First-principles data

Q: What does HSE06 + Boltzmann transport with a constant mean free path give for fluorite-type ScH2 in Fm-3m (r2SCAN-relaxed structure) (remark: not checked against measurements)?
A: The three-axis-averaged transverse orbital Δρ/ρ(0) at Bℓ = 100 T nm (ℓ the mean free path) is 0.048 %, the three-axis-averaged transverse orbital Δρ/ρ(0) at Bℓ = 1000 T nm (ℓ the mean free path) is 4.2 %, the longitudinal Lorentz-force magnetoresistance Δρ/ρ0 (three-axis mean, B × mean free path = 100 T nm) is 0.055 % and the longitudinal Lorentz-force magnetoresistance Δρ/ρ0 (three-axis mean, B × mean free path = 1000 T nm) is 4.7 %.

Q: What does GGA-PBEsol give for randomly placed W vacancies in WC in P-6m2 (24% of W sites, equivalent to 11.8 per 100 total lattice sites) (remark: some light atoms bonded to each other; not fully relaxed)?
A: The root-mean-square displacement of atoms from their ideal lattice positions is 0.36 angstrom and the largest principal strain against the perfect crystal at equal volume (in any cell, uncertain by up to 2 points) is 2.4 %.